Q: What does HISS give for defect complex of an oxygen vacancy and an added fluorine atom near the a-SiO2/a-InGaZnO4 heterointerface (z = 3.1 Å into amorphous InGaZnO4, with z = 0 at interface 2) (remark: one site in one model; a lower structure may be missing; not checked against measurements)?
A: The reaction energy of passivation with F2 as the atomic reservoir, EF at midgap of amorphous InGaZnO4 (negative if exothermic) is -3.82 eV and the reaction energy of passivation by HF with release of 1/2 H2, Fermi level at midgap of amorphous InGaZnO4 (negative = exothermic) is -0.78 eV.